DFT results

formula	system	method	d<sub>avg</sub>(Te–F) [Å]	mean Te–O(oxido) bond length [Å]	total number of HBs donated to the outer solvating waters	no. of H-bonds accepted from outer H₂O
TeOF<sub>5</sub>⁻ (aq)	octahedral, singlet	B3LYP-D4/C-PCM with 12 explicit outer waters	1.925	1.829	0.00	3